{"compound": "Sr3CoNbO7", "space_group": "Aea2", "method": "r2SCAN", "volume [Å³ per atom]": 13.5}
{"compound": "wurtz-stannite Cu2CdSiS4", "method": "r2SCAN+rVV10", "shear modulus [GPa]": 30, "Young's modulus [GPa]": 81}
{"compound": "BaNi2Ga5", "space_group": "#71", "method": "r2SCAN", "calculated band gap [eV]": 0.00}
{"compound": "Te2O3F2", "space_group": "P-1", "method": "r2SCAN+rVV10", "bulk modulus [GPa]": 34}
{"compound": "Sr2CuNiN2", "space_group": "Pmmm", "method": "r2SCAN", "shear modulus [GPa]": 47, "Young's modulus [GPa]": 122}
{"compound": "Na3SbO4", "space_group": "#13", "method": "HSE06", "calculated band gap [eV]": 4.14}
{"compound": "NiPtSn2", "space_group": "#164", "method": "r2SCAN", "density [g/cm³]": 10.95, "energy above competing phases [meV/atom]": -20, "cohesive energy [eV/atom]": 4.65, "states at Fermi level [per eV per atom]": 0.41}
{"compound": "SrY2F8", "space_group": "#12", "method": "HSE06", "calculated band gap [eV]": 9.41}
{"compound": "Tc3P", "space_group": "#121", "system": "(110) surface plane", "method": "r2SCAN", "surface energy [J/m²]": 1.60}
{"compound": "Mg5TeS4", "space_group": "#139", "method": "derived from diffusion Monte Carlo on cohesion (with LDA's fixed nodes) and from the RPA on formation and cohesion (on r2SCAN's orbitals)", "shortfall of the RPA's cohesive energy [eV per atom]": 0.17}
{"compound": "Bi2GeO5", "space_group": "Cmc21", "method": "r2SCAN+rVV10", "shear modulus [GPa]": 47, "Young's modulus [GPa]": 117}
{"compound": "LaRh2B2C", "space_group": "I4/mmm", "system": "(101) surface", "method": "r2SCAN", "surface energy [J/m²]": 1.88}